Simulation summary

| Crystal | Space group | Functional | Result |
|---|---|---|---|
| GaAl<sub>4</sub>Cr<sub>2</sub>V<sub>5</sub>O<sub>18</sub>(001) slab | P-1, No. 2 | DFT-r2SCAN | ionization potential 3.8 eV |
| Gd<sub>6</sub>WO<sub>12</sub> | R-3, No. 148 | DFT-r2SCAN | magnetic moment 0.0 μB/atom |